compound  system  theory  remark  result
monoclinic hafnium(IV) oxide  defect pair of substitutional niobium on the hafnium site and substitutional lanthanum on the hafnium site, in its lowest form at each charge  HSE06  not checked against measurements  relaxation volume for q = -1, E$_F$ at the VBM 11.9 Å^3; relaxation volume of the defect with charge -1, electron chemical potential at the CBM 11.9 Å^3
4H-carborundum  defect pair of substitutional scandium on the silicon site and substitutional phosphorus on the carbon site, in its lowest form at each charge  HSE06  not checked against measurements  relaxation volume in charge state 0 20.1 Å^3; rate of change of formation energy with (001) in-plane biaxial tensile strain at charge 0 -679 meV/%; ∂E$_{form}$/∂ε for [100] uniaxial loading with free lateral relaxation, tensile strain positive, charge 0 -269 meV/%